First-principles data

Q: What does r2SCAN give for orthorhombic AlNiCu2 (Pmm2)?
A: The electron-phonon coupling constant λ is 0.196 and the electrons' mean free path at 300 K is 16.69 nm.

Q: What does PBEsol give for cubic LiPdGa2 (Fm-3m) (remark: doubtful: two programs disagree under PBEsol)?
A: The electron-phonon coupling constant λ is 0.432.

Task: estimate the r2SCAN result for Nb3Al5 (Cmmm).
Answer: electron-phonon coupling constant λ 0.347 and electrons' mean free path at 300 K 8.784 nm

Q: What does r2SCAN give for Y2ScIn2 (Immm)?
A: The electron-phonon coupling constant λ is 0.370 and the electrons' mean free path at 300 K is 3.135 nm.

Q: What does PBEsol give for monoclinic In5Sn (C2/m)?
A: The electron-phonon coupling constant λ is 1.211 and the electrons' mean free path at 300 K is 5.981 nm.

Q: What does r2SCAN give for Li2AuIn (F-43m)?
A: The electron-phonon coupling constant λ is 0.467 and the electrons' mean free path at 300 K is 11.11 nm.

Q: What does PBEsol give for NbGe (P213)?
A: The electron-phonon coupling constant λ is 0.392 and the electrons' mean free path at 300 K is 5.837 nm.

Q: What does r2SCAN give for cubic HfTaNbIr (F-43m)?
A: The electron-phonon coupling constant λ is 0.460 and the electrons' mean free path at 300 K is 5.150 nm.

Task: estimate the r2SCAN result for CaAuSi (Pmma).
Answer: electron-phonon coupling constant λ 0.317 and electrons' mean free path at 300 K 11.31 nm

Task: estimate the r2SCAN result for orthorhombic Y2Sc (Cmcm) (lattice parameters set to La2Sc values) (remark: doubtful).
Answer: electron-phonon coupling constant λ 0.735 and electrons' mean free path at 300 K 1.403 nm

Task: estimate the r2SCAN result for Sr2PdGa3 (Pmm2).
Answer: electron-phonon coupling constant λ 0.504 and electrons' mean free path at 300 K 5.493 nm

Q: What does r2SCAN give for monoclinic ZrNbCN (P2_1/m)?
A: The electron-phonon coupling constant λ is 0.729 and the electrons' mean free path at 300 K is 3.975 nm.